DFT results

a Si vacancy near the interface of nitrided SiO2 on the polar faces of 4H-SiC (5.8 Å into the 4H-SiC from interface 1, the Si face, (0001), of 4H-SiC against nitrided SiO2, at a site bonded to 4 C) was studied in r2SCAN (remark: one site in one model; shallow levels aren't counted; the defect moves or rebonds away from this site; includes a wider rearrangement of the stack), where its q(EF = E_VBM), 4H-SiC equals 2 e and its defect charge state with the Fermi level at the conduction band edge of 4H-SiC equals -2 e. an interstitial C atom close to the interface between Al₂O₃ and 4H-SiC(0001) (interface 2, Al₂O₃ against the C face ((0001̄)) of 4H-SiC, 5.4 Å into the 4H-SiC, bonded to 1 C and 2 Si when charged +2, to 4 Si when charged -2) was studied in HISS (remark: one site in one model; shallow levels aren't counted; the defect moves or rebonds away from this site; its depth differs with its charge), where its q(EF = E_VBM), 4H-SiC equals 2 e and its defect charge state with the Fermi level at the conduction band edge of 4H-SiC equals -2 e.